DFT results

Within r2SCAN meta-GGA, Mg₂Y₃Zn in P4/mmm, No. 123 is found to have a volume-normalized absorption cross section of a small nanosphere in water (400–700 nm) of 20 μm²/μm³ and a volume-normalized absorption cross section of a small nanosphere in water (700–1350 nm) of 6.2 μm²/μm³.
Within r2SCAN meta-GGA, PdScSi in Pnma, No. 62 is found to have a volume-normalized absorption cross section of a small nanosphere in water (400–700 nm) of 17 μm²/μm³ and a volume-normalized absorption cross section of a small nanosphere in water (700–1350 nm) of 6.1 μm²/μm³.
Within r2SCAN meta-GGA, Ir₂La₆RhRu in R3, No. 146 is found to have a volume-normalized absorption cross section of a small nanosphere in water (400–700 nm) of 13 μm²/μm³ and a volume-normalized absorption cross section of a small nanosphere in water (700–1350 nm) of 5.4 μm²/μm³.
CaPd₄Si₂ in P4₂/mnm, No. 136 was studied in r2SCAN meta-GGA, where its volume-normalized absorption cross section of a small nanosphere in water (400–700 nm) equals 22 μm²/μm³ and its volume-normalized absorption cross section of a small nanosphere in water (700–1350 nm) equals 5.0 μm²/μm³.
Ba₃In₂Si₂ in Immm, No. 71 was studied in r2SCAN meta-GGA, where its volume-normalized absorption cross section of a small nanosphere in water (400–700 nm) equals 13 μm²/μm³ and its volume-normalized absorption cross section of a small nanosphere in water (700–1350 nm) equals 4.6 μm²/μm³.
Within r2SCAN meta-GGA, Hf4GeSiC2 in P-6m2 is found to have a volume-normalized absorption cross section of a small nanosphere in water (400–700 nm) of 13 μm²/μm³ and a volume-normalized absorption cross section of a small nanosphere in water (700–1350 nm) of 7.4 μm²/μm³.
Within r2SCAN meta-GGA, YPd9Au2 in P4/mmm is found to have a volume-normalized absorption cross section of a small nanosphere in water (400–700 nm) of 19 μm²/μm³ and a volume-normalized absorption cross section of a small nanosphere in water (700–1350 nm) of 4.3 μm²/μm³.
Within r2SCAN meta-GGA, B₂Cu₅Pd₅ in F4̄3m, No. 216 is found to have a volume-normalized absorption cross section of a small nanosphere in water (400–700 nm) of 16 μm²/μm³ and a volume-normalized absorption cross section of a small nanosphere in water (700–1350 nm) of 4.1 μm²/μm³.